Relaxed structures from a DFT study of Be on In's site at the In core of the perfect 60° dislocation in InP (F-43m)

They can include metastable forms and reference structures, such as a clean host or a free molecule. Learned potentials proposed many of the starting structures, and made any amorphous part.

The defect in the dipole's cell (BeIn287P288, charge -1), relaxed in r2SCAN:
576
Lattice="19.6787 -20.5315 -0.9592 23.5939 20.5315 0.4259 0 0 16.707" pbc="T T T"
P 25.804 -0.457 -0.332
P 23.948 -3.84 -0.064
In 19.057 -2.976 -0.068
In 26.362 -2.975 -0.054
P 16.716 -3.884 0.039
P 21.721 -7.254 0.123
P 29.097 -7.178 0.134
In 24.127 -6.4 0.09
P 31.585 -3.555 0.084
P 21.507 -17.535 0.213
In 23.965 -16.658 0.204
P 24.136 -14.089 0.224
In 26.582 -13.253 0.228
P 26.646 -10.665 0.19
In 21.78 -9.815 0.2
In 29.08 -9.791 0.215
In 16.909 -6.424 0.208
In 31.522 -6.2 0.19
P 11.419 -0.633 0.238
In 16.778 -16.693 0.278
P 16.943 -14.135 0.342
In 19.337 -13.246 0.265
P 19.381 -10.688 0.262
In 14.617 -9.86 0.4
P 14.553 -7.327 0.41
In 34.204 -2.841 0.402
P 12.24 -10.732 0.538
In 12.063 -3.086 0.454
In 9.829 -6.621 0.644
P 42.119 -0.464 0.587
In 37.353 0.427 0.647
P 7.413 -7.337 0.769
P 9.805 -4.132 0.802
P 34.869 -0.365 0.77
P 37.975 2.941 0.783
In 5.355 -2.935 0.933
In 35.84 7.278 0.897
In 33.449 4.005 0.987
P 33.429 6.524 1.009
P 6.032 -0.447 1.142
In 1.299 0.464 1.107
P 31.132 3.002 1.114
In 31.02 10.677 1.111
In 8.566 0.383 1.164
P 9.21 2.898 1.193
In 28.672 7.339 1.188
P 28.623 9.866 1.214
In 11.794 3.608 1.276
P 11.773 6.256 1.254
P 26.316 6.421 1.309
In 14.189 7.213 1.318
P 14.209 9.829 1.255
P 21.487 9.812 1.342
In 16.646 10.677 1.323
In 23.886 10.691 1.31
P 23.952 13.248 1.347
P 16.726 13.259 1.326
In 26.346 14.149 1.3
P 16.859 2.954 1.442
In 26.462 3.875 1.364
P 19.117 6.388 1.381
In 21.522 7.249 1.371
In 19.172 14.097 1.366
P 19.398 16.657 1.433
P 26.543 16.699 1.395
In 21.853 17.546 1.439
P 14.925 -0.557 1.467
P 24.116 2.959 1.471
In 19.268 3.822 1.472
In 17.267 0.403 1.629
P 22.175 -0.461 1.72
P 29.585 -0.243 1.722
In 24.544 0.425 1.71
Be 31.223 1.038 1.867
P 20.291 -3.849 2.04
In 22.674 -2.987 1.998
P 27.733 -3.74 2.061
In 15.504 -3.007 2.109
In 30.176 -2.763 2.106
P 25.4 -7.219 2.188
In 20.493 -6.4 2.205
In 27.824 -6.328 2.201
In 20.341 -16.662 2.306
P 20.522 -14.101 2.347
In 22.939 -13.226 2.312
P 23.001 -10.658 2.289
P 30.28 -10.718 2.314
In 25.423 -9.798 2.271
P 18.114 -7.279 2.296
P 32.734 -7.152 2.299
P 17.923 -17.574 2.352
In 15.788 -13.25 2.439
In 18.186 -9.828 2.354
In 35.205 -6.37 2.449
P 15.805 -10.707 2.476
In 13.364 -6.485 2.511
P 13.225 -3.963 2.52
P 35.385 -3.798 2.498
In 11.05 -9.919 2.642
In 37.896 -2.989 2.565
P 11.018 -7.409 2.713
P 38.53 -0.482 2.693
In 40.979 0.429 2.677
In 33.487 0.667 2.806
In 6.288 -6.445 2.875
In 8.775 -3.178 2.919
In 36.89 3.891 2.879
P 6.374 -3.91 3.002
P 34.528 3.06 3.036
P 36.998 6.426 2.969
In 32.26 7.356 3.11
P 2.434 -0.427 3.191
In 4.905 0.462 3.225
P 5.473 2.993 3.25
In 29.96 3.983 3.165
P 29.88 6.508 3.246
P 32.22 9.873 3.181
P 9.523 -0.734 3.284
In 7.985 3.797 3.277
P 8.104 6.384 3.28
In 10.569 7.192 3.329
In 27.45 10.72 3.313
In 13.007 10.757 3.327
In 13.558 0.256 3.43
P 13.138 2.84 3.387
P 15.452 6.37 3.423
In 25.119 7.277 3.4
P 17.863 9.811 3.417
P 25.07 9.828 3.392
In 20.284 10.667 3.431
P 27.483 13.259 3.375
In 22.78 14.113 3.443
P 27.657 3.014 3.455
In 15.555 3.782 3.498
In 22.905 3.839 3.545
P 22.738 6.395 3.462
In 17.876 7.235 3.46
P 20.364 13.232 3.452
P 23.007 16.669 3.519
In 25.427 17.588 3.495
P 20.522 2.967 3.579
In 28.154 0.507 3.708
P 18.55 -0.457 3.761
P 25.816 -0.452 3.814
In 20.926 0.424 3.773
P 23.953 -3.836 4.11
In 19.059 -2.974 4.108
In 26.367 -2.971 4.109
P 16.717 -3.881 4.216
P 21.722 -7.251 4.298
P 29.1 -7.173 4.307
In 24.129 -6.397 4.263
P 31.594 -3.545 4.255
P 21.507 -17.535 4.387
In 16.784 -16.688 4.446
In 23.965 -16.658 4.38
P 24.137 -14.089 4.399
In 26.583 -13.252 4.403
In 19.338 -13.244 4.439
P 19.382 -10.685 4.437
P 26.647 -10.663 4.365
In 21.781 -9.813 4.375
In 29.082 -9.788 4.387
In 16.912 -6.42 4.384
In 31.526 -6.195 4.358
P 11.42 -0.633 4.415
P 16.944 -14.132 4.515
In 14.625 -9.851 4.576
P 14.556 -7.32 4.586
In 12.064 -3.086 4.63
In 34.214 -2.832 4.577
P 12.248 -10.714 4.715
In 9.829 -6.621 4.82
P 42.119 -0.464 4.757
P 34.877 -0.332 4.76
In 37.361 0.438 4.753
P 7.414 -7.337 4.945
P 37.984 2.947 4.945
P 9.805 -4.132 4.979
In 5.356 -2.935 5.109
In 33.462 4.061 5.104
In 35.855 7.299 5.07
P 33.441 6.571 5.189
P 6.033 -0.447 5.318
In 8.567 0.383 5.341
In 1.299 0.464 5.282
P 31.088 3.226 5.295
In 28.676 7.33 5.343
In 31.021 10.676 5.285
P 9.21 2.899 5.37
P 11.774 6.257 5.429
P 14.209 9.83 5.43
P 28.625 9.86 5.383
In 11.794 3.609 5.453
In 26.463 3.875 5.536
P 26.318 6.421 5.484
In 14.189 7.214 5.494
In 21.523 7.249 5.548
P 21.488 9.811 5.519
In 16.646 10.678 5.499
In 23.887 10.691 5.486
P 23.952 13.248 5.524
P 16.727 13.26 5.498
In 19.173 14.097 5.543
In 26.347 14.149 5.476
P 14.925 -0.556 5.644
P 16.86 2.955 5.618
P 24.118 2.96 5.645
In 19.268 3.823 5.648
P 19.118 6.389 5.558
P 19.398 16.658 5.608
P 26.543 16.699 5.572
In 21.853 17.546 5.614
In 17.268 0.403 5.806
P 22.186 -0.457 5.89
P 29.317 -0.419 5.877
In 24.559 0.428 5.867
In 31.424 0.866 6.128
P 20.293 -3.846 6.215
P 27.691 -3.797 6.238
In 22.677 -2.985 6.172
In 15.505 -3.005 6.285
In 30.136 -2.879 6.277
In 25.415 -9.814 6.447
P 25.381 -7.24 6.364
In 20.495 -6.398 6.38
In 27.804 -6.371 6.379
P 17.922 -17.574 6.524
In 20.341 -16.664 6.48
P 20.519 -14.103 6.521
In 22.936 -13.232 6.488
P 22.993 -10.666 6.465
P 30.279 -10.717 6.489
In 18.191 -9.824 6.53
P 18.117 -7.275 6.472
P 32.733 -7.151 6.471
In 15.8 -13.241 6.615
In 35.205 -6.372 6.62
P 15.81 -10.7 6.652
In 13.366 -6.481 6.688
P 13.225 -3.96 6.697
P 35.393 -3.795 6.666
In 37.904 -2.981 6.739
In 11.053 -9.912 6.82
P 38.511 -0.466 6.836
In 40.972 0.431 6.841
P 11.019 -7.403 6.891
In 34.029 0.66 6.975
In 36.933 3.909 7.047
In 6.288 -6.445 7.051
In 8.776 -3.178 7.096
P 37.01 6.44 7.143
P 6.374 -3.909 7.178
P 34.545 3.15 7.188
In 32.26 7.372 7.291
P 2.434 -0.428 7.367
In 4.905 0.462 7.401
P 5.472 2.993 7.426
In 29.916 4.065 7.381
P 29.864 6.572 7.443
P 32.222 9.886 7.361
P 9.523 -0.734 7.461
In 7.984 3.797 7.453
P 8.103 6.384 7.456
In 10.569 7.193 7.504
In 27.452 10.717 7.484
In 13.007 10.756 7.502
In 13.559 0.257 7.607
P 13.138 2.841 7.564
P 27.648 3.013 7.639
P 15.453 6.371 7.599
P 22.74 6.394 7.638
In 17.877 7.234 7.637
In 25.121 7.277 7.576
P 17.864 9.811 7.593
P 25.072 9.828 7.568
In 20.285 10.667 7.609
P 20.365 13.232 7.628
P 27.485 13.257 7.55
In 22.781 14.113 7.62
In 15.556 3.782 7.675
In 22.905 3.838 7.721
P 23.007 16.67 7.695
In 25.428 17.587 7.672
P 20.523 2.966 7.754
P 18.553 -0.456 7.935
In 20.93 0.423 7.944
In 28.09 0.5 7.929
P 25.769 -0.468 8.005
P 23.942 -3.845 8.288
In 19.06 -2.974 8.284
In 26.356 -2.985 8.29
In 24.124 -6.405 8.441
P 16.718 -3.88 8.392
P 31.581 -3.564 8.438
P 26.645 -10.669 8.542
P 21.718 -7.255 8.476
P 29.095 -7.187 8.486
In 31.523 -6.217 8.539
P 21.506 -17.535 8.563
In 16.798 -16.685 8.624
In 23.965 -16.66 8.556
P 24.135 -14.091 8.576
In 26.582 -13.256 8.58
In 19.342 -13.244 8.617
P 19.381 -10.686 8.615
In 21.78 -9.816 8.552
In 29.08 -9.799 8.566
In 16.913 -6.419 8.56
P 11.42 -0.631 8.593
P 16.948 -14.129 8.693
In 14.626 -9.85 8.752
P 14.557 -7.319 8.763
In 12.064 -3.084 8.808
In 34.209 -2.888 8.753
P 12.248 -10.715 8.892
P 42.113 -0.46 8.925
In 9.83 -6.618 8.998
P 34.988 -0.412 9.036
In 37.456 0.433 8.96
P 7.414 -7.332 9.124
P 37.994 2.955 9.125
P 9.806 -4.129 9.156
In 35.858 7.299 9.246
In 5.355 -2.937 9.286
In 33.452 4.06 9.297
P 33.442 6.569 9.363
P 6.03 -0.448 9.496
In 8.565 0.383 9.518
In 1.296 0.464 9.455
P 9.209 2.898 9.546
P 31.086 3.205 9.455
In 28.659 7.36 9.544
In 31.021 10.683 9.466
In 11.793 3.608 9.63
P 11.773 6.256 9.605
P 14.209 9.83 9.605
P 28.62 9.883 9.57
In 26.453 3.874 9.722
P 19.119 6.388 9.735
P 26.313 6.421 9.665
In 14.189 7.213 9.671
In 21.525 7.248 9.725
P 21.49 9.811 9.696
In 16.646 10.678 9.674
In 23.889 10.69 9.664
P 23.953 13.248 9.701
P 16.726 13.261 9.672
In 19.172 14.098 9.717
In 26.349 14.144 9.654
P 26.543 16.696 9.749
P 14.928 -0.555 9.821
P 16.861 2.955 9.795
P 24.11 2.958 9.826
In 19.271 3.822 9.826
P 19.399 16.661 9.782
In 21.855 17.549 9.79
In 17.272 0.403 9.983
P 22.168 -0.464 10.073
P 29.319 -0.418 10.066
In 24.534 0.425 10.061
P 20.288 -3.85 10.393
P 27.686 -3.801 10.417
In 22.671 -2.989 10.352
In 31.42 0.865 10.355
P 25.379 -7.243 10.542
In 15.506 -3.006 10.463
In 30.128 -2.889 10.465
P 22.993 -10.667 10.642
In 25.415 -9.817 10.624
P 18.114 -7.277 10.649
In 20.492 -6.401 10.558
In 27.802 -6.377 10.557
P 17.929 -17.572 10.704
In 20.347 -16.663 10.659
P 20.521 -14.103 10.7
In 22.937 -13.233 10.666
P 30.278 -10.723 10.668
In 18.191 -9.825 10.708
P 32.732 -7.16 10.653
In 15.803 -13.24 10.793
P 15.809 -10.7 10.83
In 35.205 -6.387 10.802
In 13.366 -6.482 10.866
P 13.226 -3.96 10.874
P 35.393 -3.812 10.851
In 37.908 -2.992 10.918
In 11.053 -9.913 10.997
P 38.555 -0.485 11.044
In 41.003 0.43 11.03
P 11.02 -7.405 11.068
In 6.288 -6.445 11.231
In 34.039 0.677 11.171
In 36.942 3.913 11.23
In 8.775 -3.178 11.274
P 37.011 6.442 11.321
P 6.373 -3.909 11.356
P 34.55 3.16 11.37
P 2.425 -0.426 11.544
In 32.261 7.369 11.469
P 32.222 9.883 11.538
P 9.523 -0.734 11.638
In 4.9 0.461 11.578
P 5.47 2.992 11.603
In 7.982 3.795 11.63
In 29.919 4.054 11.562
P 8.102 6.381 11.633
P 29.867 6.563 11.617
P 13.138 2.84 11.741
In 10.568 7.188 11.682
P 25.071 9.828 11.748
In 13.006 10.749 11.68
In 27.451 10.72 11.677
P 27.484 13.259 11.733
In 13.559 0.256 11.783
P 27.648 3.009 11.816
P 15.452 6.371 11.776
P 22.739 6.393 11.818
In 17.876 7.235 11.813
In 25.12 7.276 11.759
P 17.862 9.812 11.769
In 20.284 10.669 11.784
P 20.363 13.235 11.804
In 22.78 14.115 11.796
In 25.427 17.588 11.848
P 20.523 2.965 11.935
In 15.556 3.782 11.851
In 22.905 3.837 11.906
P 23.005 16.673 11.872
P 18.552 -0.457 12.116
In 20.929 0.422 12.132
In 28.086 0.496 12.128
P 25.765 -0.471 12.185
P 23.94 -3.847 12.466
In 19.059 -2.975 12.463
In 26.353 -2.988 12.473
In 24.122 -6.407 12.619
P 16.717 -3.882 12.57
P 31.58 -3.566 12.616
P 21.505 -17.536 12.744
In 23.964 -16.66 12.735
P 26.644 -10.67 12.72
In 21.779 -9.817 12.73
In 29.08 -9.8 12.744
P 21.716 -7.256 12.653
P 29.094 -7.188 12.664
In 16.912 -6.421 12.738
In 31.522 -6.218 12.719
In 16.799 -16.686 12.804
P 24.134 -14.092 12.754
In 26.581 -13.257 12.758
In 19.341 -13.244 12.795
P 19.38 -10.687 12.792
P 11.42 -0.632 12.768
P 16.947 -14.13 12.871
In 14.625 -9.852 12.931
P 14.556 -7.321 12.94
In 34.211 -2.891 12.935
In 12.064 -3.086 12.985
P 12.247 -10.718 13.069
P 42.112 -0.46 13.125
In 37.463 0.43 13.145
In 9.829 -6.622 13.175
P 34.998 -0.417 13.214
P 7.414 -7.338 13.301
P 9.805 -4.132 13.333
P 37.997 2.952 13.304
In 35.857 7.295 13.426
In 5.354 -2.935 13.463
In 33.444 4.053 13.488
P 33.441 6.563 13.54
In 1.295 0.464 13.641
P 31.082 3.192 13.636
In 31.02 10.675 13.645
P 6.03 -0.447 13.671
In 8.565 0.383 13.694
P 9.209 2.898 13.724
In 28.672 7.33 13.734
In 11.793 3.607 13.807
P 11.773 6.256 13.784
P 26.316 6.417 13.844
In 14.188 7.212 13.848
P 14.209 9.828 13.785
P 28.625 9.86 13.751
In 23.885 10.692 13.841
In 26.346 14.15 13.832
In 26.467 3.871 13.909
P 19.117 6.389 13.911
In 21.522 7.249 13.902
P 21.487 9.812 13.872
In 16.646 10.676 13.853
P 23.951 13.249 13.877
P 16.726 13.258 13.856
In 19.172 14.097 13.897
P 26.542 16.7 13.926
P 14.925 -0.557 13.998
P 16.859 2.954 13.972
P 24.119 2.958 14.006
In 19.267 3.822 14.003
P 19.397 16.66 13.966
In 21.854 17.549 13.969
In 17.267 0.402 14.16
P 22.183 -0.459 14.256
P 29.312 -0.418 14.257
In 24.556 0.427 14.254
In 22.674 -2.986 14.531
In 31.428 0.845 14.533
P 20.291 -3.848 14.571
P 27.687 -3.8 14.595
In 15.504 -3.008 14.64
In 30.131 -2.883 14.646
P 25.379 -7.242 14.719
In 20.494 -6.4 14.736
In 27.802 -6.374 14.734
In 20.339 -16.665 14.839
In 22.935 -13.234 14.843
P 22.992 -10.667 14.82
P 30.278 -10.719 14.847
In 25.414 -9.816 14.801
P 18.115 -7.277 14.827
P 32.731 -7.155 14.834
P 17.919 -17.575 14.887
P 20.519 -14.105 14.878
In 18.19 -9.826 14.886
In 15.798 -13.243 14.972
P 15.808 -10.702 15.007
In 13.364 -6.485 15.043
In 35.204 -6.379 14.983
P 35.389 -3.804 15.038
P 13.225 -3.963 15.051
In 37.901 -2.984 15.099
In 11.05 -9.919 15.175
P 11.018 -7.41 15.245
In 40.971 0.429 15.222
P 38.512 -0.472 15.258
In 6.287 -6.446 15.407
In 8.775 -3.179 15.45
In 34.036 0.658 15.355
In 36.936 3.906 15.41
P 6.373 -3.91 15.532
P 34.549 3.147 15.549
P 37.009 6.437 15.499
P 2.433 -0.427 15.723
In 32.26 7.355 15.65
P 32.221 9.871 15.716
P 9.522 -0.735 15.814
In 4.905 0.462 15.756
P 5.472 2.993 15.781
In 7.984 3.797 15.808
In 29.954 3.995 15.795
P 8.103 6.383 15.812
P 29.878 6.515 15.806
In 27.45 10.72 15.847
P 13.137 2.84 15.918
In 10.568 7.191 15.86
In 25.118 7.278 15.933
P 17.862 9.81 15.948
P 25.069 9.829 15.922
In 13.006 10.753 15.858
P 27.483 13.259 15.907
In 13.558 0.256 15.961
P 27.657 2.995 15.998
In 15.555 3.782 16.029
P 15.452 6.37 15.953
P 22.738 6.394 15.993
In 17.876 7.234 15.99
In 20.283 10.667 15.961
P 20.364 13.232 15.982
In 22.78 14.114 15.973
P 23.006 16.67 16.05
In 25.426 17.588 16.026
P 20.521 2.966 16.109
In 22.904 3.838 16.079
P 18.549 -0.458 16.291
In 20.925 0.422 16.305
In 28.147 0.489 16.373
